[r2SCAN+rVV10] C17H13FO2 in P-1: elastic constant C11 = 19.1 GPa, elastic constant C12 = 10.7 GPa, elastic constant C13 = 10.4 GPa, elastic constant C22 = 23.9 GPa, elastic constant C23 = 14.6 GPa, elastic constant C33 = 16.6 GPa
[r2SCAN] Pd3CaSb in Imma: unscreened plasma energy of the conduction electrons = 3.74 eV, lowest bare plasma energy over all polarisations = 3.02 eV, lowest-energy plasmon = 10.61 eV, −Re(ε)/Im(ε) at a wavelength of 633 nm = 0.34, absorptance averaged over the solar spectrum in the opaque limit = 41 %, T_vis of a 10 nm film = 28 %